Computed values

DFT (PBEsol) gives the (110) surface of VNiGe (space group Pnma) (9.3 Å film) a specific surface energy of 2.3 J/m^2.